A (110) film of LiZnP (about 14 Å thick) was studied in HSE06@PBE, where its calculated minimum direct energy gap equals 2.129 eV.
The (100) facet of tetragonal PNbS₄ (I4̄, no. 82) (11.3 Å film) was studied in revPBE (remark: doubtful: the cells may differ in a second way, such as a distortion that only some of them made, so their differences needn't come from the stated change), where its calculated band gap equals 0.94 eV.